Computed values

Within r²SCAN with a full core hole, an O atom (neighbours Ga at 1.83 Å (which has 4 O), Zn at 2.00 Å (4 O), In at 2.06 Å (5 O)) in low-density a-InGaZnO$_4$ (ρ = 4.75 g/cm³) (quenched structure 7, no defects, broadening of 1 eV, energy axis shifted so the ZnO peak matches experiment) (remark: such values missed their lab check; a learned potential made the glass) is found to have an onset of the O K-edge absorption (where the cross-section reaches 0.25 Mb) of 531.98 eV, a centroid of the O K-edge absorption (over 528 to 548 eV) of 538.42 eV, a peak energy of the O K-edge absorption (1st of 4 peaks) of 535.2 eV, a peak energy of the O K-edge absorption (2nd of 4 peaks) of 537.7 eV, a peak energy of the O K-edge absorption (3rd of 4 peaks) of 544.5 eV and a peak energy of the O K-edge absorption (4th of 4 peaks) of 547.1 eV.